Calculated properties

B3 Li6 O9 Y1 in P21/c, monoclinic / r²SCAN / free path beyond which half of the heat is carried at 300 K by the Boltzmann equation in r2SCAN: 21.9 nm / mean lattice thermal conductivity with one isotope of each element at 300 K by the Boltzmann equation in r2SCAN: 2.07 W/(m K) / share of the heat-carrying phonons' scattering that is by four-phonon collisions at 300 K by the Boltzmann equation in r2SCAN: 15.9 %
intermetallic Zr4PdGa in I422, tetragonal / r²SCAN / plasma energy in r2SCAN: 2.71 eV / resistivity at 300 K of a square wire 8 nm wide in r2SCAN: 58.5 μΩ cm / phonon-limited resistivity at 77 K by Ziman's formula in r2SCAN: 18.98 μΩ cm / Drude lifetime of the electrons at 300 K in r2SCAN: 6.4 fs / rise of the phonon-limited resistivity with temperature at 300 K: 0.352 % per K / ratio of the highest to the lowest resistivity by direction in r2SCAN: 3.83
Sc2S3 (scandium sulfide) in Fddd, orthorhombic, (100) surface / r²SCAN / surface energy: 0.55 J/m2
Sr5Ag2O8 (strontium silver oxide) in I4/mmm, tetragonal, temperature: 300, mass of: Ag, mass: 300.0 / Boltzmann equation in r²SCAN, with Ag's mass set to 300 / share of the lattice thermal conductivity that is tunnelling between modes at 300 K by the Boltzmann equation in r2SCAN, with one element's mass changed: 7.78 % / share of the heat-carrying phonons' scattering that is by four-phonon collisions at 300 K by the Boltzmann equation in r2SCAN, with one element's mass changed: 10.6 % / free path beyond which half of the heat is carried at 300 K by the Boltzmann equation in r2SCAN, with one element's mass changed: 25.7 nm / lattice thermal conductivity along a at 300 K by the Boltzmann equation in r2SCAN, with one element's mass changed: 4.82 W/(m K) / lattice thermal conductivity along b at 300 K by the Boltzmann equation in r2SCAN, with one element's mass changed: 4.82 W/(m K) / lattice thermal conductivity along c at 300 K by the Boltzmann equation in r2SCAN, with one element's mass changed: 5.13 W/(m K)
Zr4C3N in R-3m / r²SCAN / phonon-limited resistivity at 300 K along the best direction: 11.76 μΩ cm
intermetallic NaAuIn2 in Cmcm, orthorhombic / the bands' velocities (r²SCAN, with PBEsol's spin-orbit correction) / plasma energy in r2SCAN: 4.58 eV
intermetallic Ba3CaGa3 in P63/mmc, hexagonal / r²SCAN, from the Fermi surface / mean plasma frequency: 1.80 eV
ordered Ag2Te0.5S2.5 in I4/m, tetragonal / HSE / volume: 19.6 Å³/atom
HoAgS2 (holmium silver sulfide) in P43212, tetragonal / r²SCANh / static dielectric constant: 17.5
NaMoN2 (sodium molybdenum nitride) in Pbca, orthorhombic / r²SCAN / shear modulus: 23 GPa / Young's modulus: 62 GPa
Al1 Cl5 I2 in Pmn21, orthorhombic / HSE / calculated band gap: 2.59 eV
Y4C7 (yttrium carbide) in P21/c, monoclinic / HSE / formation energy: -0.35 eV/atom
delafossite CuGaO2 / r²SCAN with the gap of HSE06, with independent particles / film's extinction coefficient k at 193 nm: 1.37 / film's refractive index n at 193 nm: 1.52
Ba2La2O5 (barium lanthanum oxide) in Pnma, orthorhombic / HSE / calculated least direct gap: 3.94 eV / density: 5.64 g/cm³ / energy above competing phases: 56 meV/atom
Ag2 Ba1 Mn1 O8 V2 in P-3, trigonal / r²SCAN+U / bulk modulus: 88 GPa
Co3AlSi5 (cobalt aluminum silicide) in Imm2, orthorhombic / r²SCAN / magnetic moment: 0.00 μB/atom